Calculated properties

zinc blende aluminum monophosphide (space group F4̄3m, no. 216), (110) face, slab thickness = 13.6 Å | PET-OMAD-S+D3(BJ) (machine-learned potential) | surface energy 1.3 J/m²
HgZrS3 (space group R-3c), (11-20) surface, 13.2 Å film | DFT-PBEsol | surface energy 0.5 J/m²